{"formula": "Ni3Sn", "sg": "I4/mmm", "case": "(100) surface, 7.5-Å-thick slab", "xc": "r2SCAN+rVV10", "surface energy [J/m2]": 2.17}
{"formula": "AsLaPt", "sg": "P-6m2", "case": "(11-20) surface, 8.7-Å-thick slab", "xc": "PBEsol", "surface energy [J/m2]": 1.31}
{"formula": "SrZnO2", "sg": "R-3m", "case": "(11-20) surface, 7.6 Å film", "xc": "r2SCAN", "surface energy [J/m2]": 0.59}
{"formula": "Al2CaPtZn", "sg": "I4mm", "case": "(100) surface, 8.2-Å-thick slab", "xc": "SevenNet-l3i5 (machine-learned potential)", "surface energy [J/m2]": 0.92}
{"formula": "AgAuZr4", "sg": "P4/mmm", "case": "(110) surface, 6.9-Å-thick slab", "xc": "r2SCAN", "surface energy [J/m2]": 1.83}
{"formula": "CrLaOSe2", "sg": "C2/m", "case": "(010) surface, 3.9-Å-thick slab", "xc": "r2SCAN+rVV10", "remark": "doubtful: it includes the strain energy of another functional's geometry", "surface energy [J/m2]": 0.82}
{"formula": "CFeLaN", "sg": "P4/nmm", "case": "(100) surface, 7.2-Å-thick slab", "xc": "r2SCAN", "surface energy [J/m2]": 1.80}
{"formula": "BaInSb", "sg": "Pnma", "case": "(001) surface, 9.9-Å-thick slab", "xc": "r2SCAN", "surface energy [J/m2]": 0.48}
{"formula": "CuLaNiSi2", "sg": "P4/nmm", "case": "(100) surface, 4.1-Å-thick slab", "xc": "PBEsol", "surface energy [J/m2]": 1.51}
{"formula": "AgGeSc", "sg": "P-6m2", "case": "(11-20) surface, 6.5-Å-thick slab", "xc": "r2SCAN+SOC", "remark": "doubtful: it includes the strain energy of another functional's geometry", "surface energy [J/m2]": 1.30}
{"formula": "CaLaNiCu", "sg": "Amm2", "case": "(110) surface, 8.5 Å film", "xc": "optPBE-vdW", "remark": "doubtful: it includes the strain energy of another functional's geometry", "surface energy [J/m2]": 0.86}
{"formula": "Rb2CaSn2Se4", "sg": "C2/m", "case": "(010) surface, 6.2 Å film", "xc": "r2SCAN", "remark": "doubtful: the cell's symmetry or starting geometry may have kept it from a lower structure", "surface energy [J/m2]": 0.38}
{"formula": "Cu8Si", "sg": "I4/mmm", "case": "(100) surface, 15.0-Å-thick slab", "xc": "PET-OMat-S (machine-learned potential)", "surface energy [J/m2]": 1.60}
{"formula": "ScZr8", "sg": "P6/mmm", "case": "(10-10) surface, 14.9-Å-thick slab", "xc": "r2SCAN", "surface energy [J/m2]": 1.97}
{"formula": "PdAuIn4", "sg": "P4/mmm", "case": "(101) surface, 3.7 Å film", "xc": "HSE06", "remark": "doubtful: it includes the strain energy of another functional's geometry", "surface energy [J/m2]": 0.64}
{"formula": "NiRu3", "sg": "P-6m2", "case": "(11-20) surface, 8.0-Å-thick slab", "xc": "HSE06", "remark": "doubtful: it includes the strain energy of another functional's geometry", "surface energy [J/m2]": 3.32}
{"formula": "NiSiW", "sg": "Pnma", "case": "(001) surface, 6.9-Å-thick slab", "xc": "HISS", "remark": "doubtful: it includes the strain energy of another functional's geometry", "surface energy [J/m2]": 3.07}
{"formula": "ScSnSr", "sg": "P4/nmm", "case": "(100) surface, 7.2-Å-thick slab", "xc": "HSE06", "remark": "doubtful: it includes the strain energy of another functional's geometry", "surface energy [J/m2]": 0.90}
{"formula": "MgSe2Sr", "sg": "R-3m", "case": "(11-20) surface, 10.3-Å-thick slab", "xc": "PBEsol+D3", "surface energy [J/m2]": 0.96}
{"formula": "beta-B2O3", "sg": "Cmc21", "case": "(010) surface, 9.2 Å film", "experiment": "B2O3 (phase not stated): mean surface energy = 0.096 J/m² (solid)", "xc": "PET-OMAD-S (machine-learned potential)", "surface energy [J/m2]": 0.64}
{"formula": "Ga6La", "sg": "P4/nbm", "case": "(101) surface, 9.4-Å-thick slab", "xc": "HSE06", "remark": "doubtful: it includes the strain energy of another functional's geometry", "surface energy [J/m2]": 0.95}
{"formula": "CoNiRu2", "sg": "R-3m", "case": "(11-20) surface, 7.8-Å-thick slab", "xc": "r2SCAN", "remark": "doubtful", "surface energy [J/m2]": 2.62}
{"formula": "C3A (Ca3Al2O6)", "sg": "I4/mmm", "case": "(101) surface, 7.2-Å-thick slab", "xc": "SevenNet-0+D3(BJ) (machine-learned potential)", "surface energy [J/m2]": 1.23}
{"formula": "CaGaIr2Si", "sg": "P4/nmm", "case": "(100) surface, 8.2-Å-thick slab", "xc": "HSE06", "remark": "doubtful: it includes the strain energy of another functional's geometry", "surface energy [J/m2]": 1.61}